Simulation summary

According to r2SCAN, Ca₄FeN₄ (001) in Ibca (terminated by N over 2 Ca, from the bulk band edges) has an electron affinity of 2.86 eV.
At the HSE06 level, BaZn₂V₂O₈ (101̄0) in P3̄ (terminated by a half layer of Ba over O, from the bulk band edges) shows an electron affinity of 2.22 eV.
According to r2SCAN+rVV10, ordered Ga₀.₅Al₀.₅Sb (001) in I4̄2d (terminated by a half layer of Sb over GaAl, from the bulk band edges) has an electron affinity of 3.83 eV.
According to HSE06, wurtzite-stannite Cu₂MnSiSe₄ (110) (terminated by MnSe over CuSe, from the bulk band edges) has an electron affinity of 3.61 eV.
At the r2SCAN+rVV10 level, BaIn₂Se₄ (010) in Fddd (terminated by Se over 2 Ba, from the bulk band edges) shows an electron affinity of 2.89 eV.
According to HSE06, ordered MgSn₀.₅Si₀.₅As₂ (001) in I4̄ (terminated by a half layer of MgSn over 2 As, from the bulk band edges) has an electron affinity of 3.76 eV.
At the HSE06 level, CuP₁₅ (1̄11) in P1̄ (terminated by P over P, CuP, P, P and 6 P, from the bulk band edges) shows an electron affinity of 3.74 eV.
At the r2SCAN level, Lu₂MoO₆ (103) in I4̄2m (terminated by O over O and Lu, from the bulk band edges) shows an electron affinity of 3.85 eV.
At the r2SCAN level, the (100) surface of YCrS3 in Pnma (ending in 2 S over Y, from the bulk band edges) shows an electron affinity of 5.23 eV.
At the HSE06 level, CaSeO₃ (101̄) in P2₁/c (terminated by O over O and CaO, from the bulk band edges) shows an electron affinity of 1.72 eV.
According to HSE06, the (010) surface of Rb4Zr6CCl18 in C2/m (ending in Cl over 2 Cl, from the bulk band edges) has an electron affinity of 3.17 eV.
At the r2SCAN level, cubic double perovskite Sr₂GaSbO₆ (111) (terminated by a half layer of Ga over SrO₃, from the bulk band edges) shows an electron affinity of 3.11 eV.
According to r2SCAN+U, alpha-MnF₄ (110) (terminated by a half layer of F over a half layer of F, F and F, from the bulk band edges) has an electron affinity of 8.80 eV.
At the HSE06 level, the (01-18) surface of Sr4AgF10 in R-3m (ending in F over Sr, from the bulk band edges) shows an electron affinity of 5.20 eV.
According to r2SCAN+U, åkermanite-type Sr₂CoSi₂O₇ (101) (terminated by O (out of 3 O) over Sr, 2 O (out of 3 O) and Si, from the bulk band edges) has an electron affinity of 1.17 eV.
At the HSE06 level, BaTa₂O₆ (010) in Pbam (terminated by a half layer of Ba over O, from the bulk band edges) shows an electron affinity of 2.24 eV.
According to r2SCAN+rVV10, C₁₂H₁₆AgBF₄N₄O₂ (111) in P4̄ (terminated by a half layer of H over 2 H, a half layer of C, CN (out of CH₂N), H, C (out of CN) and H, from the bulk band edges) has an electron affinity of 1.46 eV.
According to HSE06, SrMg₂P₂ (101̄1) in P3̄m1 (terminated by Mg over P, from the bulk band edges) has an electron affinity of 2.00 eV.
According to r2SCAN+rVV10, RbHgSbSe₃ (111) in P2₁/c (terminated by RbHgSe over Se, from the bulk band edges) has an electron affinity of 3.59 eV.
At the HSE06 level, Ba₃Bi₂(PO₄)₄ (201̄) in C2/c (terminated by BiO over 3 O, from the bulk band edges) shows an electron affinity of 2.01 eV.
According to HSE06, the (102) surface of SmCuS2 in P21/c (ending in Cu over Sm, from the bulk band edges) (remark: 4f levels left out) has an electron affinity of 3.11 eV.
According to HSE06, NiMn(SeO₄)₂ (101̄1) in P3̄m1 (terminated by a half layer of Ni over 2 O, from the bulk band edges) has an electron affinity of 5.23 eV.
At the r2SCAN level, SnP₂N₄ (010) in Cmm2 (terminated by a half layer of SnN₂ over 2 P, from the bulk band edges) shows an electron affinity of 2.68 eV.
According to HSE06, AgHfF₅ (001) in Immm (terminated by F over AgHfF₃, from the bulk band edges) has an electron affinity of 3.62 eV.